{"formula": "MgHfN2", "sg": "Pnma", "case": "electrons", "xc": "r2SCAN with spin–orbit coupling", "Seebeck coefficient at 600 K (doping 1e+18 per cm³) [μV/K]": -579, "Seebeck coefficient at 600 K (doping 1e+19 per cm³) [μV/K]": -381, "Seebeck coefficient at 600 K (doping 1e+20 per cm³) [μV/K]": -192, "Seebeck coefficient at 600 K (doping 1e+21 per cm³) [μV/K]": -61}
{"formula": "triclinic Pd(AsF6)2", "sg": "P-1, no. 2", "case": "p-type carriers", "xc": "HSE06 with spin–orbit coupling", "remark": "The holes are so heavy that they may hop rather than move in bands, which the calculation assumes", "Seebeck coefficient at 600 K (doping 1e+18 per cm³) [μV/K]": 800, "Seebeck coefficient at 600 K (doping 1e+19 per cm³) [μV/K]": 602, "Seebeck coefficient at 600 K (doping 1e+20 per cm³) [μV/K]": 403, "Seebeck coefficient at 600 K (doping 1e+21 per cm³) [μV/K]": 197}
{"formula": "trigonal SrZrV2O8", "sg": "P-3m1, no. 164", "case": "p-type carriers", "xc": "HSE06 with spin–orbit coupling", "Seebeck coefficient at 600 K (doping 1e+18 per cm³) [μV/K]": 711, "Seebeck coefficient at 600 K (doping 1e+19 per cm³) [μV/K]": 513, "Seebeck coefficient at 600 K (doping 1e+20 per cm³) [μV/K]": 317, "Seebeck coefficient at 600 K (doping 1e+21 per cm³) [μV/K]": 148}
{"formula": "θ-Al2O3", "case": "p-type carriers", "xc": "HSE06 with spin–orbit coupling", "Seebeck coefficient at 600 K (doping 1e+18 per cm³) [μV/K]": 743, "Seebeck coefficient at 600 K (doping 1e+19 per cm³) [μV/K]": 545, "Seebeck coefficient at 600 K (doping 1e+20 per cm³) [μV/K]": 348, "Seebeck coefficient at 600 K (doping 1e+21 per cm³) [μV/K]": 159}
{"formula": "c-Si", "case": "p-type carriers", "xc": "r2SCAN with spin–orbit coupling", "remark": "The undoped crystal's own electrons and holes change the coefficient by 10 μV/K or more up to 10¹⁹ per cm³ at 900 K, and the second set's often at heavier doping and lower temperature too. Those values hang on the gap, and on giving electrons and holes the same relaxation time. r2SCAN usually makes a gap too narrow. HSE06 gives these bands a gap of 1.13 eV", "Seebeck coefficient at 600 K (doping 1e+18 per cm³) [μV/K]": 595, "Seebeck coefficient at 600 K (doping 1e+19 per cm³) [μV/K]": 403, "Seebeck coefficient at 600 K (doping 1e+20 per cm³) [μV/K]": 213, "Seebeck coefficient at 600 K (doping 1e+21 per cm³) [μV/K]": 68}
{"formula": "cubic ordered In0.25Al0.75Sb", "sg": "P-43m, no. 215", "case": "electron carriers", "xc": "r2SCAN with spin–orbit coupling", "remark": "The undoped crystal's own electrons and holes change the coefficient by 10 μV/K or more up to 10¹⁸ per cm³ at 900 K, and the second set's often at heavier doping and lower temperature too. Those values hang on the gap, and on giving electrons and holes the same relaxation time. r2SCAN usually makes a gap too narrow. HSE06 gives these bands a gap of 1.27 eV", "Seebeck coefficient at 600 K (doping 1e+18 per cm³) [μV/K]": -483, "Seebeck coefficient at 600 K (doping 1e+19 per cm³) [μV/K]": -292, "Seebeck coefficient at 600 K (doping 1e+20 per cm³) [μV/K]": -153, "Seebeck coefficient at 600 K (doping 1e+21 per cm³) [μV/K]": -100}
{"formula": "orthorhombic BaYAuSe3", "sg": "Cmcm, no. 63", "case": "electron carriers", "xc": "HSE06 with spin–orbit coupling", "Seebeck coefficient at 600 K (doping 1e+18 per cm³) [μV/K]": -584, "Seebeck coefficient at 600 K (doping 1e+19 per cm³) [μV/K]": -387, "Seebeck coefficient at 600 K (doping 1e+20 per cm³) [μV/K]": -200, "Seebeck coefficient at 600 K (doping 1e+21 per cm³) [μV/K]": -63}
{"formula": "ThAs2", "sg": "Pnma", "case": "electrons", "xc": "r2SCAN with spin–orbit coupling", "remark": "The undoped crystal's own electrons and holes change the coefficient by 10 μV/K or more up to 10²⁰ per cm³ at 300 K, up to 10²⁰ at 600 K and up to 10²⁰ at 900 K, and the second set's often at heavier doping and lower temperature too. Those values, of which some even have their sign reversed, hang on the overlap, and on giving electrons and holes the same relaxation time. r2SCAN can close a real gap. HSE06 gives these bands no gap", "Seebeck coefficient at 600 K (doping 1e+18 per cm³) [μV/K]": 26, "Seebeck coefficient at 600 K (doping 1e+19 per cm³) [μV/K]": 23, "Seebeck coefficient at 600 K (doping 1e+20 per cm³) [μV/K]": -13, "Seebeck coefficient at 600 K (doping 1e+21 per cm³) [μV/K]": -55}
{"formula": "monoclinic LiYSiO4", "sg": "P21/c, no. 14", "case": "p-type carriers", "xc": "r2SCAN with spin–orbit coupling", "Seebeck coefficient at 600 K (doping 1e+18 per cm³) [μV/K]": 741, "Seebeck coefficient at 600 K (doping 1e+19 per cm³) [μV/K]": 542, "Seebeck coefficient at 600 K (doping 1e+20 per cm³) [μV/K]": 346, "Seebeck coefficient at 600 K (doping 1e+21 per cm³) [μV/K]": 167}
{"formula": "cristobalite-like GeSe2", "sg": "I-42d, no. 122", "case": "electron carriers", "xc": "r2SCAN with spin–orbit coupling", "Seebeck coefficient at 600 K (doping 1e+18 per cm³) [μV/K]": -594, "Seebeck coefficient at 600 K (doping 1e+19 per cm³) [μV/K]": -397, "Seebeck coefficient at 600 K (doping 1e+20 per cm³) [μV/K]": -208, "Seebeck coefficient at 600 K (doping 1e+21 per cm³) [μV/K]": -86}
{"formula": "monoclinic SnNS", "sg": "P21/c, no. 14", "case": "p-type carriers", "xc": "HSE06 with spin–orbit coupling", "Seebeck coefficient at 600 K (doping 1e+18 per cm³) [μV/K]": 611, "Seebeck coefficient at 600 K (doping 1e+19 per cm³) [μV/K]": 413, "Seebeck coefficient at 600 K (doping 1e+20 per cm³) [μV/K]": 218, "Seebeck coefficient at 600 K (doping 1e+21 per cm³) [μV/K]": 61}
{"formula": "tetragonal AgCuCdSiSe4", "sg": "I-4, no. 82", "case": "p-type carriers", "xc": "HSE06 with spin–orbit coupling", "Seebeck coefficient at 600 K (doping 1e+18 per cm³) [μV/K]": 657, "Seebeck coefficient at 600 K (doping 1e+19 per cm³) [μV/K]": 461, "Seebeck coefficient at 600 K (doping 1e+20 per cm³) [μV/K]": 278, "Seebeck coefficient at 600 K (doping 1e+21 per cm³) [μV/K]": 138}
{"formula": "rhombohedral Rb2SrCr2O8", "sg": "R-3m, no. 166", "case": "electron carriers", "xc": "HSE06 with spin–orbit coupling", "Seebeck coefficient at 600 K (doping 1e+18 per cm³) [μV/K]": -784, "Seebeck coefficient at 600 K (doping 1e+19 per cm³) [μV/K]": -586, "Seebeck coefficient at 600 K (doping 1e+20 per cm³) [μV/K]": -387, "Seebeck coefficient at 600 K (doping 1e+21 per cm³) [μV/K]": -190}
{"formula": "orthorhombic Ba2InGaS5", "sg": "Cmc21, no. 36", "case": "electron carriers", "xc": "HSE06 with spin–orbit coupling", "Seebeck coefficient at 600 K (doping 1e+18 per cm³) [μV/K]": -587, "Seebeck coefficient at 600 K (doping 1e+19 per cm³) [μV/K]": -389, "Seebeck coefficient at 600 K (doping 1e+20 per cm³) [μV/K]": -195, "Seebeck coefficient at 600 K (doping 1e+21 per cm³) [μV/K]": -47}
{"formula": "LuGaO3", "sg": "P63/mmc", "case": "electrons", "xc": "r2SCAN with spin–orbit coupling", "Seebeck coefficient at 600 K (doping 1e+18 per cm³) [μV/K]": -445, "Seebeck coefficient at 600 K (doping 1e+19 per cm³) [μV/K]": -252, "Seebeck coefficient at 600 K (doping 1e+20 per cm³) [μV/K]": -97}
{"formula": "orthorhombic PtOF2", "sg": "Pca21, no. 29", "case": "p-type carriers", "xc": "r2SCAN with spin–orbit coupling", "remark": "The undoped crystal's own electrons and holes change the coefficient by 10 μV/K or more up to 10¹⁸ per cm³ at 600 K and up to 10²⁰ at 900 K, and the second set's often at heavier doping and lower temperature too. Those values, of which some even have their sign reversed, hang on the gap, and on giving electrons and holes the same relaxation time. r2SCAN usually makes a gap too narrow. HSE06 gives these bands a gap of 2.24 eV; The holes are so heavy that they may hop rather than move in bands, which the calculation assumes", "Seebeck coefficient at 600 K (doping 1e+18 per cm³) [μV/K]": 641, "Seebeck coefficient at 600 K (doping 1e+19 per cm³) [μV/K]": 576, "Seebeck coefficient at 600 K (doping 1e+20 per cm³) [μV/K]": 380, "Seebeck coefficient at 600 K (doping 1e+21 per cm³) [μV/K]": 184}
{"formula": "HoAgTe2", "sg": "P-421m", "case": "holes", "xc": "r2SCAN with spin–orbit coupling", "remark": "The undoped crystal's own electrons and holes change the coefficient by 10 μV/K or more up to 10¹⁸ per cm³ at 900 K, and the second set's often at heavier doping and lower temperature too. Those values hang on the gap, and on giving electrons and holes the same relaxation time. r2SCAN usually makes a gap too narrow. In the DFT code and without spin-orbit coupling, HSE06 gives these bands a gap of 1.42 eV", "Seebeck coefficient at 600 K (doping 1e+18 per cm³) [μV/K]": 538, "Seebeck coefficient at 600 K (doping 1e+19 per cm³) [μV/K]": 345, "Seebeck coefficient at 600 K (doping 1e+20 per cm³) [μV/K]": 177, "Seebeck coefficient at 600 K (doping 1e+21 per cm³) [μV/K]": 74}
{"formula": "Li3OBr antiperovskite", "case": "p-type carriers", "xc": "r2SCAN with spin–orbit coupling", "Seebeck coefficient at 600 K (doping 1e+18 per cm³) [μV/K]": 800, "Seebeck coefficient at 600 K (doping 1e+19 per cm³) [μV/K]": 602, "Seebeck coefficient at 600 K (doping 1e+20 per cm³) [μV/K]": 405, "Seebeck coefficient at 600 K (doping 1e+21 per cm³) [μV/K]": 219}
{"formula": "monoclinic Hf3N4", "sg": "C2/m, no. 12", "case": "electron carriers", "xc": "r2SCAN with spin–orbit coupling", "Seebeck coefficient at 600 K (doping 1e+18 per cm³) [μV/K]": -588, "Seebeck coefficient at 600 K (doping 1e+19 per cm³) [μV/K]": -390, "Seebeck coefficient at 600 K (doping 1e+20 per cm³) [μV/K]": -198, "Seebeck coefficient at 600 K (doping 1e+21 per cm³) [μV/K]": -55}
{"formula": "hexagonal Zr2N2S", "sg": "P63/mmc, no. 194", "case": "p-type carriers", "xc": "r2SCAN with spin–orbit coupling", "remark": "The undoped crystal's own electrons and holes change the coefficient by 10 μV/K or more up to 10¹⁸ per cm³ at 900 K, and the second set's often at heavier doping and lower temperature too. Those values hang on the gap, and on giving electrons and holes the same relaxation time. r2SCAN usually makes a gap too narrow. HSE06 gives these bands a gap of 1.43 eV", "Seebeck coefficient at 600 K (doping 1e+18 per cm³) [μV/K]": 490, "Seebeck coefficient at 600 K (doping 1e+19 per cm³) [μV/K]": 294, "Seebeck coefficient at 600 K (doping 1e+20 per cm³) [μV/K]": 118}
{"formula": "SrGa2Se4", "sg": "Cccm", "case": "electrons", "xc": "r2SCAN with spin–orbit coupling", "Seebeck coefficient at 600 K (doping 1e+18 per cm³) [μV/K]": -459, "Seebeck coefficient at 600 K (doping 1e+19 per cm³) [μV/K]": -266, "Seebeck coefficient at 600 K (doping 1e+20 per cm³) [μV/K]": -115}
{"formula": "triclinic Mg4ZrN4", "sg": "P-1, no. 2", "case": "electron carriers", "xc": "r2SCAN with spin–orbit coupling", "Seebeck coefficient at 600 K (doping 1e+18 per cm³) [μV/K]": -464, "Seebeck coefficient at 600 K (doping 1e+19 per cm³) [μV/K]": -270, "Seebeck coefficient at 600 K (doping 1e+20 per cm³) [μV/K]": -105}
{"formula": "tetragonal Ag3SbS4", "sg": "I-42m, no. 121", "case": "p-type carriers", "xc": "r2SCAN with spin–orbit coupling", "remark": "The undoped crystal's own electrons and holes change the coefficient by 10 μV/K or more up to 10¹⁹ per cm³ at 600 K and up to 10¹⁹ at 900 K, and the second set's often at heavier doping and lower temperature too. Those values, of which some even have their sign reversed, hang on the gap, and on giving electrons and holes the same relaxation time. r2SCAN usually makes a gap too narrow. HSE06 gives these bands a gap of 1.16 eV", "Seebeck coefficient at 600 K (doping 1e+18 per cm³) [μV/K]": 218, "Seebeck coefficient at 600 K (doping 1e+19 per cm³) [μV/K]": 533, "Seebeck coefficient at 600 K (doping 1e+20 per cm³) [μV/K]": 348, "Seebeck coefficient at 600 K (doping 1e+21 per cm³) [μV/K]": 166}
{"formula": "monoclinic C12H24CaCl2N6O7", "sg": "C2, no. 5", "case": "electron carriers", "xc": "r2SCAN with spin–orbit coupling", "remark": "The electrons are so heavy that they may hop rather than move in bands, which the calculation assumes", "Seebeck coefficient at 600 K (doping 1e+18 per cm³) [μV/K]": -776, "Seebeck coefficient at 600 K (doping 1e+19 per cm³) [μV/K]": -578, "Seebeck coefficient at 600 K (doping 1e+20 per cm³) [μV/K]": -379, "Seebeck coefficient at 600 K (doping 1e+21 per cm³) [μV/K]": -174}